Relaxed structures from a DFT study of a neutral Pb atom on Si's site in clean Si(001)-2×1, with its top layer of Sb

They can include metastable forms and reference structures, such as a clean host or a free molecule. Learned potentials proposed many of the starting structures, and made any amorphous part.

A slab (H32PbSb16Si207), relaxed in r2SCAN+rVV10 with the first 64 atoms held:
256
Lattice="15.3748 0 0 0 15.3748 0 0 0 32.5" pbc="T T F"
H 1.133 1.922 6
H 2.711 1.922 6
H 4.977 1.922 6
H 6.554 1.922 6
H 8.82 1.922 6
H 10.398 1.922 6
H 12.664 1.922 6
H 14.242 1.922 6
H 1.133 5.766 6
H 2.711 5.766 6
H 4.977 5.766 6
H 6.554 5.766 6
H 8.82 5.766 6
H 10.398 5.766 6
H 12.664 5.766 6
H 14.242 5.766 6
H 1.133 9.609 6
H 2.711 9.609 6
H 4.977 9.609 6
H 6.554 9.609 6
H 8.82 9.609 6
H 10.398 9.609 6
H 12.664 9.609 6
H 14.242 9.609 6
H 1.133 13.453 6
H 2.711 13.453 6
H 4.977 13.453 6
H 6.554 13.453 6
H 8.82 13.453 6
H 10.398 13.453 6
H 12.664 13.453 6
H 14.242 13.453 6
Si 0 1.922 6.968
Si 3.844 1.922 6.968
Si 7.687 1.922 6.968
Si 11.531 1.922 6.968
Si 0 5.766 6.968
Si 3.844 5.766 6.968
Si 7.687 5.766 6.968
Si 11.531 5.766 6.968
Si 0 9.609 6.968
Si 3.844 9.609 6.968
Si 7.687 9.609 6.968
Si 11.531 9.609 6.968
Si 0 13.453 6.968
Si 3.844 13.453 6.968
Si 7.687 13.453 6.968
Si 11.531 13.453 6.968
Si 0 0 8.327
Si 3.844 0 8.327
Si 7.687 0 8.327
Si 11.531 0 8.327
Si 0 3.844 8.327
Si 3.844 3.844 8.327
Si 7.687 3.844 8.327
Si 11.531 3.844 8.327
Si 0 7.687 8.327
Si 3.844 7.687 8.327
Si 7.687 7.687 8.327
Si 11.531 7.687 8.327
Si 0 11.531 8.327
Si 3.844 11.531 8.327
Si 7.687 11.531 8.327
Si 11.531 11.531 8.327
Si 1.922 0 9.685
Si 5.765 0 9.691
Si 9.61 0 9.685
Si 13.453 0 9.69
Si 1.922 3.844 9.686
Si 5.755 3.828 9.675
Si 9.62 3.827 9.67
Si 13.452 3.844 9.692
Si 1.922 7.687 9.687
Si 5.768 7.687 9.69
Si 9.607 7.687 9.685
Si 13.452 7.687 9.693
Si 1.922 11.531 9.686
Si 5.755 11.547 9.675
Si 9.62 11.548 9.669
Si 13.452 11.53 9.692
Si 1.921 1.922 11.044
Si 9.61 1.918 11.047
Si 5.742 5.742 11.025
Si 9.633 5.742 11.014
Si 1.922 5.766 11.046
Si 1.922 9.609 11.046
Si 5.742 9.633 11.025
Si 9.633 9.633 11.014
Si 1.921 13.453 11.044
Si 9.61 13.457 11.047
Si 5.765 1.918 11.057
Si 13.454 1.922 11.055
Si 13.452 5.766 11.058
Si 13.452 9.609 11.058
Si 5.765 13.457 11.057
Si 13.454 13.453 11.055
Si 7.693 5.597 12.295
Si 7.693 9.777 12.295
Si 0.006 1.922 12.412
Si 3.836 1.92 12.412
Si 7.694 1.897 12.416
Si 11.526 1.92 12.412
Si 0.006 5.766 12.415
Si 3.836 5.762 12.417
Si 11.524 5.763 12.418
Si 0.006 9.609 12.415
Si 3.836 9.612 12.417
Si 11.524 9.612 12.418
Si 0.006 13.453 12.412
Si 3.836 13.455 12.412
Si 7.694 13.478 12.416
Si 11.526 13.455 12.412
Si 0.009 0 13.774
Si 3.833 0 13.776
Si 7.697 0 13.782
Si 11.523 0 13.776
Si 0.01 3.843 13.775
Si 3.83 3.84 13.776
Si 7.697 3.8 13.777
Si 11.526 3.84 13.776
Si 0.009 7.687 13.778
Si 3.786 7.687 13.779
Pb 7.701 7.687 13.793
Si 11.566 7.687 13.782
Si 0.01 11.532 13.775
Si 3.83 11.535 13.776
Si 11.526 11.535 13.776
Si 7.697 11.575 13.777
Si 5.763 0 15.12
Si 13.454 0 15.117
Si 5.761 3.845 15.116
Si 13.456 3.843 15.119
Si 13.477 7.687 15.124
Si 5.761 11.53 15.116
Si 13.456 11.532 15.119
Si 1.921 0 15.158
Si 9.612 0 15.16
Si 1.92 3.843 15.16
Si 9.615 3.845 15.157
Si 1.897 7.687 15.165
Si 1.92 11.532 15.16
Si 9.615 11.53 15.157
Si 5.587 7.688 15.251
Si 9.79 7.687 15.298
Si 1.921 1.921 16.529
Si 5.763 1.924 16.472
Si 9.613 1.923 16.53
Si 13.454 1.921 16.472
Si 5.735 5.738 16.514
Si 1.919 5.762 16.534
Si 13.456 5.762 16.476
Si 1.919 9.613 16.534
Si 5.735 9.637 16.514
Si 13.456 9.613 16.476
Si 1.92 13.454 16.529
Si 5.763 13.451 16.472
Si 9.612 13.451 16.53
Si 13.454 13.454 16.472
Si 9.642 5.737 16.575
Si 9.642 9.638 16.575
Si 3.871 1.922 17.864
Si 7.657 1.923 17.859
Si 11.566 1.921 17.865
Si 15.344 1.921 17.863
Si 3.853 5.743 17.896
Si 11.586 5.743 17.897
Si 7.658 5.768 17.865
Si 15.345 5.761 17.868
Si 3.853 9.632 17.896
Si 7.658 9.608 17.865
Si 11.586 9.632 17.897
Si 15.344 9.614 17.868
Si 3.871 13.453 17.864
Si 7.657 13.451 17.859
Si 11.565 13.454 17.865
Si 15.344 13.454 17.863
Si 3.885 0 19.224
Si 7.646 0 19.218
Si 11.577 0 19.225
Si 15.332 0 19.224
Si 3.871 3.827 19.247
Si 7.645 3.843 19.224
Si 11.59 3.826 19.248
Si 15.331 3.839 19.231
Si 3.882 7.688 19.229
Si 7.646 7.688 19.226
Si 11.581 7.688 19.23
Si 15.332 7.687 19.223
Si 3.871 11.548 19.247
Si 7.645 11.532 19.224
Si 11.59 11.548 19.248
Si 15.331 11.536 19.231
Si 1.92 0 20.498
Si 9.609 0 20.492
Si 1.911 3.833 20.516
Si 9.611 3.84 20.498
Si 1.919 7.687 20.5
Si 9.612 7.687 20.495
Si 1.911 11.542 20.516
Si 9.611 11.534 20.498
Si 5.767 0 20.665
Si 13.456 0 20.673
Si 5.765 3.841 20.67
Si 13.463 3.833 20.69
Si 5.765 7.688 20.668
Si 13.458 7.688 20.675
Si 5.765 11.534 20.67
Si 13.463 11.542 20.689
Si 1.915 1.912 21.838
Si 9.608 1.919 21.823
Si 1.919 5.765 21.827
Si 9.611 5.765 21.82
Si 1.919 9.609 21.827
Si 9.611 9.61 21.82
Si 1.915 13.462 21.838
Si 9.608 13.456 21.823
Si 5.767 1.92 22.063
Si 13.46 1.913 22.08
Si 5.766 5.765 22.062
Si 13.457 5.765 22.07
Si 5.766 9.61 22.062
Si 13.457 9.61 22.07
Si 5.767 13.456 22.064
Si 13.461 13.462 22.081
Si 0.113 1.911 23.309
Si 3.735 1.917 23.288
Si 7.799 1.92 23.286
Si 11.418 1.917 23.288
Si 0.113 5.766 23.294
Si 3.734 5.766 23.284
Si 7.8 5.765 23.282
Si 11.42 5.766 23.285
Si 0.113 9.609 23.294
Si 3.733 9.608 23.284
Si 7.799 9.61 23.282
Si 11.42 9.608 23.284
Si 0.114 13.465 23.309
Si 3.735 13.457 23.288
Si 7.799 13.456 23.286
Si 11.419 13.458 23.287
Sb 0.457 0.001 25.003
Sb 3.408 0 24.98
Sb 8.124 0 24.973
Sb 11.073 0 24.976
Sb 0.458 3.844 24.978
Sb 3.41 3.844 24.968
Sb 8.138 3.844 24.967
Sb 11.09 3.843 24.967
Sb 0.447 7.688 24.977
Sb 3.396 7.687 24.97
Sb 8.128 7.688 24.966
Sb 11.078 7.687 24.969
Sb 0.457 11.53 24.978
Sb 3.409 11.531 24.968
Sb 8.14 11.531 24.967
Sb 11.09 11.531 24.967
